DFT results

the study of doping limits (r2SCAN+rVV10, against HSE06's band edges) gives Sr₄PI₅ (C2/m) a n-type doping limit below the conduction-band bottom of -0.85 eV, a p-type doping limit above the valence-band top of 0.70 eV and a lower doping limit of -0.85 eV. r2SCAN+rVV10 predicts that TbFeSi (P4/nmm) has a formation energy of -0.6 eV per atom. r2SCAN+rVV10 gives Pb₄Sn₁₁TaTe₁₆ (Cm) a bulk modulus of 35 GPa. r2SCAN+U predicts that Cs₂₄Cr₇MoO₂₈ (P1) has a shear modulus of 14 GPa and a Young's modulus of 36 GPa.